| formula | case | theory | remark | result |
|---|---|---|---|---|
| phosphosilicate glass with one P to eight Si (modelled as Si32P4O74) | one CO molecule, at one cell's bottleneck, in a ring of 8 Si and 8 O atoms, centred 1.76 Å from the nearest atom of the undisturbed glass, closest contact C to O 2.41 Å, at the transition state | r²SCAN+rVV10 | the glass is a bond-switching model | highest harmonic frequency of the guest (host atoms fixed) 2140 1/cm; rigid-host harmonic frequency ω of guest mode 2 (in descending order of frequency) 310 1/cm; 3rd highest harmonic frequency from the guest-only partial Hessian 270 1/cm; 4th highest guest harmonic frequency in the frozen-host approximation 190 1/cm; 5th highest guest harmonic frequency in the frozen-host approximation 130 1/cm |
| amorphous indium gallium zinc oxide with an atomic ratio of In:Ga:Zn = 2:2:1 | In atom (with a share of the trapped electrons; neighbours O at 2.14, 2.17 and 2.20 Å; nearest metal Ga at 2.71 Å; 5.78 Å from the defect) at interstitial H (charge -1; as a hydroxyl; nearest metals Zn at 2.5 Å, In at 2.7 Å, Zn at 2.7 Å, In at 3.0 Å and Ga at 3.1 Å) | r²SCAN ΔSCF | not checked against measurements; a learned potential made the glass; metals trap two of the electrons, and in HSE06 such forms are almost never as stable as charge +1; without the cell's charged background, about 0.2 eV higher per unit of positive charge | In 3d core-level shift (CLS) from the mean In binding energy in the pristine film -0.16 eV |
| gaseous WMe⁻ | quintet, anion of: methyltungsten | ωB97X-D3(BJ) | - | Hirshfeld atomic charge of W -0.61 e; Hirshfeld charge of the methyl ligand -0.39 e; Hirshfeld spin population on the W atom 3.91; sum of Hirshfeld atomic spin populations over the methyl ligand 0.09 |
| amorphous indium gallium zinc oxide with an atomic ratio of In:Ga:Zn = 1:1:2 | O atom (bonded to 2 In, 1 Ga and 1 Zn; 3.96 Å from the defect) at interstitial H (charge +1; as a hydroxyl; nearest metals Ga at 2.3 Å, Zn at 2.4 Å, Zn at 2.5 Å, Zn at 2.6 Å and In at 3.1 Å) | LAK on r²SCAN geometries | such values missed their lab check; a learned potential made the glass | oxygen-17 quadrupolar coupling C_Q 3.71 MHz |
| the gas-phase dissociation RuO⁺ → Ru⁺ + O | - | ωB97M-V//ωB97X-D3(BJ) | not checked against measurements; unsure, as CCSD(T) disagrees; includes a large, rough spin-orbit shift; a ground state's spin is unsure; an atom's spin-orbit lowering may be too small | dissociation energy at 0 K 3.20 eV |
| Ru(0001) at full monolayer H* coverage on fcc sites | MoCl5 adsorbed, 1.01 nm² periodic slab, gas held at 10 Pa | transition-state theory on r²SCAN+rVV10 | not checked against measurements; another reaction may be faster; crowded by its periodic images; the adsorbed molecule is an ion | log10 θeq of the intact molecule at 250 °C, neglecting reactions -5.6 |
| AlClI₃ adsorbate on γ-phase TiAl(110) with Al termination | - | rev-vdW-DF2 | a bond is so stretched that an adsorbate may be little more than its pieces | length of the longest Al-I bond within the adsorbed species 2.94 angstrom |
| bromine-doped SnO₂ (space group P42/mnm) with 2.08% of the oxygen substituted (1.1×10²¹ dopant atoms/cm³) | periodic array of neutral dopants, at the undoped r2SCAN lattice, site symmetry m, no spin-orbit coupling | TASK on r²SCAN geometries | not checked against measurements; another form is close in energy, and other methods may prefer it | number of free electrons per dopant atom 1 |
| gaseous CFClI2⁻ | doublet, anion of: chlorofluorodiiodomethane | ωB97X-D3(BJ) | - | Hirshfeld atomic charge of C -0.06 e; Hirshfeld atomic charge of F -0.10 e; Hirshfeld atomic charge of Cl -0.13 e; minimum Hirshfeld charge on a single I atom -0.52 e; Hirshfeld charge of the most positive iodine atom -0.19 e; Hirshfeld spin population on the C atom 0.34 |
| OH-terminated amorphous Ta₂O₅ (4.7 OH nm⁻²) | inhibitor layer of trimethoxy(propyl)silane (bound by Si(nPr)(OMe)3 + H* → SiC5H13O2* + CH4O), 1.27 nm² surface unit cell | ωB97M-V//r²SCAN+rVV10 | r2SCAN+rVV10 missed its lab check on layers' densities and losses; one patch of a glass that a learned potential made; the slab has a lower form | saturation packing density, limited by available sites or by a loss of over 0.5 eV in energy gain relative to the first molecule 1.6 molecules per nm² |
| bare Mo(110) surface | reaction [C4H9O3P]H* + HfCl4 → [C4H9O3P]HfCl3* + HCl at a full inhibitor layer of butylphosphonic acid (bound by BuPO3H2 → PC4H10O3* + ½ H2; 5.9 per nm²), 1.54 nm² periodic slab, gas held at 10 Pa | transition-state theory on rev-vdW-DF2//r²SCAN+rVV10 | not checked against measurements; from a constrained structure, not a true saddle; the final products' energy is unknown; with estimated vibrations | log10 of the net rate per site in s⁻¹ at 150 °C, for this reaction in the absence of competing ones -52.4; log10 of the net rate per site in s⁻¹ at 250 °C, for this reaction in the absence of competing ones -42.5; log10 of the net rate per site in s⁻¹ at 350 °C, for this reaction in the absence of competing ones -35.6 |
| 2H-MoS₂ (P63/mmc) with 6.25% of the S atoms replaced by P (2.3×10²¹ cm⁻³) | periodically doped bulk layered solid, neutral dopants, cell held at the pristine r2SCAN+rVV10 size and shape, no spin-orbit interaction | r²SCAN on r²SCAN+rVV10 geometries | not checked against measurements | calculated undoped host band gap 1.030 eV |
| Si(111) with a single hydrogen atom chemisorbed on each first-layer silicon atom | etch step (*Si)GeH(OH)2 → *Si(OH) + GeH(OH)(g) (GeH(OH) leaving), 1.15 nm² supercell | RPBE//r²SCAN+rVV10 | r2SCAN+rVV10 missed its lab check on barriers | activation energy barrier 1.15 eV; effective barrier (largest energy rise from an earlier to a later state along the pathway, including desorption) 1.15 eV |
| heavily germanium-doped GaN (P63mc, 6.25% of the nitrogen replaced, 2.7×10²¹ dopant atoms/cm³) | periodic dopants in the neutral charge state, lattice vectors of the r2SCAN-relaxed undoped host, spin-orbit effects omitted | LAK on r²SCAN geometries | not checked against measurements; the valence band edge is ill-defined | calculated mean energy of the lowest minority-spin impurity band in the gap (above the valence band edge) 0.38 eV; calculated bottom of the lowest minority-spin impurity band in the gap (above the valence band edge) -0.18 eV; calculated top of the lowest minority-spin impurity band in the gap (above the valence band edge) 0.75 eV; occupation of the lowest in-gap minority-spin impurity band 100 %; share on Ge of the lowest minority-spin impurity band in the gap 30 %; site-projected weight on the neighbors of Ge (lowest in-gap impurity band, minority spin) 32 % |
| Rh single atom on free-standing 1H-phase MoS₂ monolayer with one Re dopant occupying one Mo site | - | r²SCAN+rVV10 | not checked against measurements | energy barrier for passing through the monolayer from the landing site 4.22 eV |
| loss of the cyclic CCH₂CH₂CHCHCH₂CH₂CH ligand from adsorbed Rh(cyclo-CCH₂CH₂CHCHCH₂CH₂CH) to the Rh(211) surface, leaving Rh* | - | harmonic transition-state theory on rev-vdW-DF2 | this method missed its lab check on barriers; DFT didn't follow the whole path; the saddle is mainly another motion than the bond's breaking | log10 of the forward rate constant in s⁻¹ at 200 °C -2.5; log10 of the forward rate constant in s⁻¹ at 300 °C 0.1; log10 of the forward rate constant in s⁻¹ at 400 °C 2.0; log10 of the site-normalized backward rate constant in s⁻¹ at unit coverages, 300 °C 1.4 |
| non-crystalline InGaZnO₄ formed by cooling at 270 kelvin per picosecond | Ga atom (bonded to 5 O; 3.64 Å from the defect) at an O vacancy (charge +2; the missing O was bonded to 2 In and 2 Zn; nearest metals Zn at 1.6 Å, Zn at 1.9 Å, In at 2.5 Å, In at 2.6 Å and Ga at 3.0 Å) | LAK on r²SCAN geometries | such values missed their lab check; a learned potential made the glass; includes a lasting rearrangement of the glass | ⁷¹Ga quadrupolar coupling constant C_Q -15.0 MHz |
| Si vacancy close to the interface of a Si₀.₅Ge₀.₅ epilayer pseudomorphically strained to Si(001) | 2.0 Å into the Si from interface 1, Si coordination 4 | TASK | one site in one model; a nearby site is lower; a lower state of another sort isn't counted; the same calculation in HSE06 missed its lab check | effective correlation energy U_eff at charge state +1 0.08 eV; effective correlation energy U_eff at charge state 0 0.60 eV; effective correlation energy U_eff at charge state -1 -0.10 eV |
| scandium-doped ZrO₂ in the polar Pca2_1 phase, Sc on 6.25% of cation sites with compensating V_O on 1.56% of O sites | biaxially strained (-3%) (001) film, one Zr₃₀Sc₂O₆₃ special quasi-random supercell, monodomain state, direction 1 the long axis and direction 3 the polar axis, with P measured from fluorite | DFT (PBEsol) | not checked against measurements; functionals disagree widely | piezoelectric modulus d33,f of a laterally clamped film along the surface normal -0.72 pm/V |
| polar orthorhombic (Pca21) ZrO2 with Zn on 3.12% of the cation sites and W on 3.12% of the cation sites | stress-free, one quasi-random Zr30ZnWO64 cell, single domain, axis 1 the long one and 3 along the polarization as counted from fluorite | DFT-LDA | not checked against measurements | piezoelectric stress coefficient e33 -1.83 C m⁻²; piezoelectric stress coefficient e31 -1.55 C m⁻²; piezoelectric stress coefficient e32 -1.79 C m⁻²; piezoelectric stress coefficient e15 -0.21 C m⁻²; piezoelectric stress coefficient e24 0.73 C m⁻² |
| amorphous HfO2 with 6.7 OH per nm² | reaction [C5HF6O2]* + HfCp(NMe2)3 → NMe2* + [C5HF6O2]Hf(C5H5)(NMe2)2* (HfCp(NMe2)3 = (cyclopentadienyl)tris(dimethylamido)hafnium) at a full inhibitor layer of hexafluoroacetylacetone (enol) (bound by Hhfac + OH* → C5HO2F6* + H2O; 2.5 per nm²), less one molecule per cell,, 1.19 nm² cell, gas at 10 Pa | transition-state theory on rev-vdW-DF2//r²SCAN+rVV10 | not checked against measurements; from a constrained structure, not a true saddle; one patch of a glass that a learned potential made; the reference layer relaxed to a lower form; with estimated vibrations | log10 k_fwd (k_fwd in s⁻¹, adsorbed reactant) at 250 °C -12.4 |
| C-for-B substitution in a suspended h-BN monolayer | - | r²SCAN+rVV10 | - | q at EF = E_VBM + Eg/2 0.00 e |
| reaction ZnFI(g) + e⁻ → ZnI⁺(g) + F⁻(g) + e⁻ | - | CCSD(T)//ωB97X-D3(BJ) | not checked against measurements | thermochemical threshold at 0 K 10.11 eV |
| β-silicon nitride | substitutional Ir impurity at the Si site, total magnetic moment 1 μB for q = -4 and 0 μB for q = -5 | HISS | an unsure charge correction | offset ΔQ of the potential energy curve minima for charge states -4 and -5 1.92 amu^½ Å; largest single-atom relaxation between charge states -4 and -5 0.12 angstrom |
| perovskite-phase CaTiO₃ | (111) film clamped to the lattice of SrRuO3, space group Pc, pseudocubic axes a ≤ b ≤ c | DFT-LDA | the same calculation in r2SCAN+rVV10 missed its lab check; the cell is polar, so this may be a frozen ferroelectric's response; r2SCAN+rVV10 missed a lab check of how strain shifts anatase's soft mode | frequency of the soft mode polarized along a 91 1/cm; polar soft-mode frequency ωSM along b 91 1/cm; soft TO mode frequency for E ∥ c 129 1/cm; soft-mode fraction of the ionic dielectric constant along a 0.28; fraction of the b-axis ionic permittivity due to the soft mode 0.28; soft-mode fraction of the ionic dielectric tensor component ε_ion,cc 0.67 |
| the gas-phase reaction HfCl3(O2CH) → HfCl3 + O2CH | - | r²SCAN-D4//PBE0-D3(BJ) | not checked against measurements | BDE at 298 K 497.6 kJ mol⁻¹ |
| amorphous HfO2 and amorphous SiO2 between TiN(001) electrodes with 1.7 more O per nm² | Ti atom (bonded to 5 N at 1.91 to 2.21 Å; 2.0 Å from the defect's centre; in the electrode's outer plane against the amorphous HfO2) at an O vacancy (2.1 Å into the amorphous HfO2 from the electrode's outer plane) in a stack | PBEsol ΔSCF on r²SCAN geometries | atoms' shifts narrowly missed their lab check; one small model of the interface; includes a wider rearrangement of the stack; atoms move off their sites | Ti 2p3/2 binding energy relative to the Fermi level, calibrated to one measured line 455.74 eV; Ti 2p binding energy shift with respect to the average peak position within the electrode without the defect 0.17 eV; Ti 2p ΔBE (initial-state part, ref. mean BE inside the electrode without the defect) -0.07 eV; contribution of final-state effects to the titanium 2p XPS shift from the mean peak position inside the electrode of the defect-free system 0.24 eV |
| transformation of H₂O₂ plus Ge(OH)₃(OGeF₃) into GeF₃(OOH) plus Ge(OH)₄ under aqueous conditions | undissociated species, c = 1 mol/L, pure H2O as implicit solvent only | ωB97M-V/SMD//B3LYP-D4 | checked against only a few measurements | reaction Gibbs energy ΔrG at 25 °C 24.4 kJ mol⁻¹; ΔE_elec of reaction 31.9 kJ mol⁻¹ |
| SiI3OC(CH3)(CHC(CH3)(O)) adsorbed on Ru/Si-terminated CsCl-type RuSi(110) | - | rev-vdW-DF2 | a lower, chelated state may have been missed | length of the longest Si-I bond within the adsorbed species 2.56 angstrom |
| Al–C₂H₅ bond cleavage in adsorbed Al(C₂H₅), giving Al* + C₂H₅*, on Al/Co-terminated CoAl(110) | - | RPBE//rev-vdW-DF2 | - | activation barrier relative to the adsorbed reactant 1.71 eV |
| pristine α-Al₂O₃(0001) | surface Al atom (bonded to 3 O, and to F of the adsorbate; 0.3 Å above the adsorbate-free surface's top heavy atom) beside reacted WF6 (split into F4W (on Al and O) and 2 × F (on Al)), coverage 0.73 × 10¹⁴ cm⁻² | HSE06 ΔSCF on r²SCAN+rVV10 geometries | its lab check passed, but had no case like this; other products may be lower | aluminum 2p3/2 core-electron binding energy shift (ΔCEBE) from the same level in the substrate 0.60 eV |
| (La, Ta)-codoped t-HfO₂ (P42/nmc) with dopants on 6.25% and 6.25% of cation sites, respectively | 0 GPa, Hf₂₈La₂Ta₂O₆₄ quasirandom supercell, single configuration | hybrid DFT (HSE06) | the same calculation in r2SCAN+rVV10 missed its lab check; the tetragonal cell is distorted, and is tetragonal only on average | average clamped static dielectric constant 32.4; lowest eigenvalue of the clamped static dielectric tensor 20.6; intermediate principal static dielectric constant (strain-clamped) 36.5; greatest principal value of the static relative permittivity tensor at zero strain change 40.2 |